{"formula": "Rh3Y6Si5", "sg": "Cm", "xc": "r2SCAN", "ρ_calc [g/cm³]": 5.70, "energy relative to the most stable decomposition products [meV atom⁻¹]": 12, "atomization energy per atom [eV atom⁻¹]": 5.59, "D(EF) [per eV per atom]": 0.53}
{"formula": "BaAl2O7B2", "sg": "C2", "xc": "r2SCAN", "ρ_calc [g/cm³]": 3.09, "energy relative to the most stable decomposition products [meV atom⁻¹]": 41, "atomization energy per atom [eV atom⁻¹]": 6.49}
{"formula": "rubidium tetrabromozincate", "sg": "P21/m", "xc": "r2SCAN+rVV10", "ρ_calc [g/cm³]": 3.89, "energy relative to the most stable decomposition products [meV atom⁻¹]": -14, "atomization energy per atom [eV atom⁻¹]": 2.95}
{"formula": "Cs2AgBiI6", "sg": "I4/m", "xc": "r2SCAN+rVV10", "ρ_calc [g/cm³]": 5.21, "energy relative to the most stable decomposition products [meV atom⁻¹]": 9, "atomization energy per atom [eV atom⁻¹]": 2.60}
{"formula": "TaLaSr2O6", "sg": "P21/c", "xc": "r2SCAN+rVV10", "ρ_calc [g/cm³]": 6.58, "energy relative to the most stable decomposition products [meV atom⁻¹]": 8, "atomization energy per atom [eV atom⁻¹]": 6.78}
{"formula": "CoSiP2O8", "sg": "C2", "xc": "r2SCAN", "ρ_calc [g/cm³]": 2.82, "energy relative to the most stable decomposition products [meV atom⁻¹]": 28, "atomization energy per atom [eV atom⁻¹]": 5.55}
{"formula": "W2ZnO6", "sg": "P42/mnm", "xc": "r2SCAN", "ρ_calc [g/cm³]": 8.93, "energy relative to the most stable decomposition products [meV atom⁻¹]": 34, "atomization energy per atom [eV atom⁻¹]": 5.92}
{"formula": "Re2Rh", "sg": "Cmcm", "xc": "r2SCAN", "ρ_calc [g/cm³]": 18.44, "atomization energy per atom [eV atom⁻¹]": 7.00, "D(EF) [per eV per atom]": 0.659}
{"formula": "ThFe2O4", "sg": "I41/amd", "xc": "r2SCAN+U", "ρ_calc [g/cm³]": 7.21, "energy relative to the most stable decomposition products [meV atom⁻¹]": 186}
{"formula": "Be5Pt", "sg": "F-43m", "xc": "r2SCAN", "ρ_calc [g/cm³]": 7.53, "energy relative to the most stable decomposition products [meV atom⁻¹]": -144, "atomization energy per atom [eV atom⁻¹]": 4.60}
{"formula": "U2Ta6N9", "sg": "C2/m", "xc": "r2SCAN", "ρ_calc [g/cm³]": 13.96, "energy relative to the most stable decomposition products [meV atom⁻¹]": 77, "atomization energy per atom [eV atom⁻¹]": 7.36, "D(EF) [per eV per atom]": 0.12}
{"formula": "Si2O3Br2", "sg": "I41", "xc": "r2SCAN+rVV10", "ρ_calc [g/cm³]": 3.12, "energy relative to the most stable decomposition products [meV atom⁻¹]": 44, "atomization energy per atom [eV atom⁻¹]": 5.26}
{"formula": "double perovskite RuCrSr2O6", "sg": "Fm-3m", "xc": "r2SCAN", "ρ_calc [g/cm³]": 6.01, "energy relative to the most stable decomposition products [meV atom⁻¹]": -56, "atomization energy per atom [eV atom⁻¹]": 5.47}
{"formula": "Ga2Au5Nb", "sg": "Pbam", "xc": "r2SCAN", "ρ_calc [g/cm³]": 13.90, "energy relative to the most stable decomposition products [meV atom⁻¹]": 77, "atomization energy per atom [eV atom⁻¹]": 3.75, "D(EF) [per eV per atom]": 0.46}
{"formula": "CsTlHfO3", "sg": "I4mm", "xc": "r2SCAN", "ρ_calc [g/cm³]": 6.95, "atomization energy per atom [eV atom⁻¹]": 5.40}
{"formula": "NdLiSb2", "sg": "P4/nmm", "xc": "PBE", "ρ_calc [g/cm³]": 6.37, "energy relative to the most stable decomposition products [meV atom⁻¹]": -23, "D(EF) [per eV per atom]": 0.33}